| Crystal | Symmetry | System | Functional | Remark | Result |
|---|---|---|---|---|---|
| alpha-Ge | - | S at a substitutional site complexed with Al at a substitutional site, at the measured lattice, charge 0, spin 1/2, about C3v symmetry, nucleus: Ge with 4 Ge at 2.45 Å, 6.1 Å from the atom with the most spin, mean of 6 alike | PBEsol on HSE06 geometries | the cell is far too small for this state; sensitive to the k-mesh | net spin on the atom (in its Voronoi cell) 0.012 electrons |
| Si dangling bond (backed by three C) with As in place of the Si near the interface of nitrided SiO2 on the polar faces of 4H-SiC | - | 4H-SiC (0001) Si-face/SiO2 after nitridation, interface 1, 0.7 Å into the 4H-SiC | r²SCAN | one site in one model; one charge is only metastable; the same calculation in HSE06 missed its lab check | transition level above valence band of 4H-SiC (+1/0) -0.17 eV |
| first transition state (TS1) in the aqueous reaction of F⁻ with InCl2(H2O)-OIn(OH)2(H2O) (In2O3 model cluster, In-O scission) | - | 3 further explicit waters, etchant at 1 mol/L, a path on which the metal first binds the new group; at this point: In-F forms | B3LYP-D4/C-PCM | - | In-O distance (bond to the leaving group) 2.195 Å; magnitude of the imaginary frequency 86 cm-1; In-F distance (forming bond) 2.900 Å; angle between the forming bond and the bond to the leaving group 89 degrees |
| F occupying the oxygen site in amorphous 10:1:1 In-Ga-Zn oxide | - | O site, first-shell In at 2.11, 2.18, 2.20 and 2.44 Å in the undefected cell | DD-PBE0 | a learned potential made the glass; not checked against measurements; one site in one model | Fermi level, counted upwards from the conduction band minimum, at which the ion takes two electrons and parts into a neutral O vacancy and a distant ion (charge +1) 0.78 eV |
| HCOOH(ads) → HCOO(ads) + H(ads) on Ru(0001) with 2.9 nm⁻² of preadsorbed trimethylenemethane | - | 1.02 nm² cell, tmm: trimethylenemethane | RPBE//rev-vdW-DF2 | the barrier may be too high, as the path starts above the reactants' lowest state; any barrier to entering the layer is left out | energy of the transition state relative to the gas-phase reactant 1.25 eV |
| amorphous oxide of Ga and Zn in the atomic ratio 5:1 | - | O atom (bonded to 3 Ga and 1 Zn at 1.89 to 2.07 Å), no defects, quench #3 | r²SCAN | such values missed their lab check; a learned potential made the glass; the sign means little, as η is near 1 | quadrupole coupling C_Q of ¹⁷O -2.42 MHz; field-gradient asymmetry η 0.98 |
| amorphous oxide of In and Ga in the atomic ratio 2:1 | - | O atom (bonded to 3 In and 1 Ga; 3.66 Å from the defect) at an O vacancy (charge +2; the missing O was bonded to 2 In and 1 Ga; nearest metals In at 2.2 Å, In at 2.2 Å, Ga at 2.9 Å, In at 3.1 Å and Ga at 3.2 Å) | r²SCAN | not checked against measurements; a learned potential made the glass; without the cell's charged background, about 0.2 eV higher per unit of positive charge; with the core hole its sign may differ | initial-state O 1s binding-energy shift (relative to its element's mean in the defect-free film) 0.14 eV; initial-state O 1s binding-energy shift (relative to the same atom without the defect) -0.20 eV |
| cubic Sc2O3 | Ia-3 | interstitial H complexed with Al incorporated on the Sc sublattice, C1-symmetric defect with net charge +1 | r²SCAN | - | bond length H-O (at the defect) 0.991 Å; distance H···O (to the nearest acceptor that the defect's H faces) 1.747 Å; mean distance from Al to 2 O neighbours (for the defect's Al) 1.915 Å; net spin moment 0 μB |
| gaseous MnF | - | name: manganese monofluoride | binary-encounter-Bethe (BEB) theory on G0W0 levels//ωB97X-D3(BJ) | not checked against measurements | peak total electron-impact ionization cross section 5.14 Å²; electron energy at the peak of the ionization cross section 96 eV |
| amorphous SiO2 with 4.1 × 10¹⁴ OH groups/cm² | - | reaction O-H* + SiMe2Cl2 → O-SiMe2Cl* + HCl (first ligand exchange), lateral cell size 1.45 nm² | HSE06-D3(BJ)//r2SCAN+rVV10 | one patch of a glass that a learned potential made | lowest unoccupied level of the slab (after the step, with any gaseous product gone, relative to vacuum) -1.37 eV |
| reaction Al(CH3)2Cl* → Al(CH3)Cl* + CH3* on Al/Ni-terminated NiAl(110) precovered with 3.0 Me-amd per nm² | - | 1.64 nm² cell, Me-amd: N,N'-dimethylacetamidinate | r2SCAN+rVV10//rev-vdW-DF2 | the same calculation in rev-vdW-DF2 missed its lab check on clean surfaces' barriers; it binds differently on the clean surface; the clean surface's cell may differ in width | energy of the transition state less that on the clean surface, both relative to the gas 0.88 eV |
| oxidative addition reaction Rh(CH2CHCH2)(CO) + CH3OH → RhH(CH2CHCH2)(CH3O)(CO) in the gas phase | - | - | r2SCAN-D4//ωB97X-D3(BJ) | the same calculation in ωB97M-V missed its lab check on activation energies | activation enthalpy at 298 K (from separated reactants, singlet path) 5.6 kJ/mol |
| 4H-SiC slab with a bare (11-20) face | - | surface C atom (bonded to H and 3 Si; level with the adsorbate-free surface's top heavy atom) beside reacted MeOH (split into CH3O (on Si) and H (on C)), at a coverage of 0.93/nm² | r2SCAN ΔSCF on r2SCAN+rVV10 geometries | other products may be lower | core-level C 1s binding energy (from the vacuum level of the adsorbate-free surface, calibrated to one measured line) 288.82 eV; core-level C 1s binding-energy shift (relative to the substrate's own line) 1.01 eV; initial-state part of the C 1s shift (relative to the substrate's own line) 0.75 eV; final-state (screening) part of the C 1s shift (relative to the substrate's own line) 0.26 eV |
| hafnon (HfSiO4) | - | interstitial H complexed with Al incorporated on the Si sublattice, charge -1, spin 1/2, about C1 symmetry, nucleus: O with 1 Si at 1.64 Å and 2 Hf at 2.10 to 2.32 Å, 1.92 Å from the atom with the most spin | PBEsol on HSE06 geometries | this charge is never the stable one | isotropic ¹⁷O hyperfine coupling a -51.4 MHz; axial ¹⁷O hyperfine coupling b (A∥ = a + 2b) -20.2 MHz; quadrupole coupling eQVzz/h of ¹⁷O -2.38 MHz; net spin on the atom (in its Voronoi cell) 0.120 electrons |
| zinc-blende ZnSe | F-43m | As on Se's site, charge -1 | HSE | - | distance from As to Zn (the 4 nearest Zn) 2.37 Å; stretching force constant between As and Zn (the 4 nearest Zn) 6.9 eV/Å² |
| oxidative addition reaction RhCl3 + HF → RhHCl3F in the gas phase | - | - | r2SCAN-D4//ωB97X-D3(BJ) | the same calculation in ωB97M-V missed its lab check on activation energies; a ground state's spin is unsure; part of the path wasn't followed, so the barrier may be higher | activation enthalpy at 298 K (from separated reactants, triplet path) 85.1 kJ/mol |
| bare ZnS(110) of the F4̄3m zinc-blende polymorph | - | etch step Br2(g) → Br (on 1 S) + Br (on 2 Zn) (Br2 breaking its Br-Br bond), A = 1.22 nm² per surface cell | r2SCAN+rVV10 | not checked against measurements; a lower path may exist | activation barrier (from the adsorbed state) 0.43 eV; transition-state energy (relative to the separated reactants) -0.44 eV; reverse barrier 0.03 eV |
| Mo/o-Hf0.5Zr0.5O2/Mo stack in short circuit ((001)-oriented Pca2_1 film, (110)-oriented metal) | - | 8 cation planes thick, ordered alloy, bcc Mo strained to fit the film, abrupt single-domain model, polarization counted from cubic fluorite, with Hf in place of all the outermost cations at its top interface, polarized toward the top interface | r2SCAN+rVV10 | not checked against measurements | shift of the top interface's electron barrier from the stoichiometric interface's 0.01 eV |
| freestanding (110)-oriented rutile TiO2 (P42/mnm) film 6 cation layers thick | - | 2×1 cell, bare, Ta–N codoped (1 Ta for Ti, 1 N for O) per 38 Å² cell, dopants in the outermost cation layer | r2SCAN on r2SCAN+rVV10 geometries | the same calculation in r2SCAN+rVV10 missed its lab check | segregation energy from the film's middle (negative if favorable) -0.358 eV per Ta |
| Al3O3N with an amorphous structure | - | one triplet O2 molecule, diffusion bottleneck in a single cell, its center 1.4 Å from the closest atom of the guest-free glass, closest contact d(O–Al) = 2.03 Å | PBE0-D3(BJ) on r2SCAN+rVV10 geometries | not checked against measurements; a learned potential made the glass; bonds of the glass change; the search can miss sites where the gas takes an electron or reacts; for the intact gas, which may also react with the glass; the gas reacts beyond the saddle; the gas is partly an ion, which semilocal DFT favours; some of the gas's spin passes to the glass; another electronic state may be lower | barrier to diffusion (highest point of the easiest path through the glass, relative to the lowest site) 3.10 eV |
| cubic AuAl2 | Fm-3m | isolated 0.8 nm thick (100) slab, 5-layer slab, Al-terminated on both sides | RPBE on rescaled r2SCAN geometries | - | density of states at the Fermi level 0.641 states/(eV atom) |
| amorphous carbon-doped silicon oxide (SiCOH) with a methyl/Si molar ratio of unity (represented by Si22C22O33H66) | - | one Cl2 molecule, diffusion bottleneck in a single cell, its center 1.09 Å from the closest atom of the guest-free glass, closest contact d(Cl–H) = 2.66 Å | PBE0-D3(BJ) on r2SCAN+rVV10 geometries | not checked against measurements; the glass is a bond-switching model; for the intact gas, which may also react with the glass; a lower path may be missing | barrier to permeation (highest point of the easiest path through the glass, relative to the free gas) 1.06 eV; barrier to diffusion (highest point of the easiest path through the glass, relative to the lowest site) 1.35 eV |
| gaseous Ag3(C10H10F7N2)3 (C10H10F7N2 has SMILES CC(C)(C)c1cc(C(F)(F)C(F)(F)C(F)(F)F)n[n-]1) | - | derived from the crystal (space group P21/c, 4 formula units per primitive cell), ordered approximation to a disordered crystal | rev-vdW-DF2 | - | dipole moment 0.84 D; mean Ag-N bond length 2.072 Å |
| ordered Hf0.5Zr0.5O2 | Pc | Al incorporated on the Zr sublattice complexed with Al incorporated on the Hf sublattice, polar orthorhombic phase, Hf and Zr in alternate (001) planes, charge -1, spin 1/2, about C1 symmetry, nucleus: Zr with 7 O at 2.01 to 2.40 Å, 2.4 Å from the atom with the most spin | HSE | this charge is never the stable one; the isotropic part lacks core polarization | axial ⁹¹Zr hyperfine coupling b (A∥ = a + 2b) -0.27 MHz |